First-principles data

KLi₂AsSe₄ (I4̄2m, No. 121)
functional: r2SCAN+rVV10
cell volume per atom: 25 Å³/atom

Hf36Ni (P-3m1), no spin
functional: DFT (r2SCAN)
cell volume per atom: 22 Å³/atom

Ti2SiB (P63/mmc)
functional: DFT (r2SCAN)
cell volume per atom: 14 Å³/atom

Ta₇Nb₈C₁₆Sb (P1̄, No. 2), nonmagnetic calculation
functional: DFT (r2SCAN)
cell volume per atom: 11 Å³/atom

Er4O4S3 (Amm2)
functional: DFT (r2SCAN)
cell volume per atom: 16 Å³/atom

La₅Mo₂O₁₂ (C2, No. 5)
functional: r2SCAN+U
cell volume per atom: 16 Å³/atom

Sr2FeN2 (P-1)
functional: DFT (r2SCAN)
cell volume per atom: 18 Å³/atom

Mn2ZrSe6 (P-3m1)
functional: r2SCAN+rVV10
cell volume per atom: 22 Å³/atom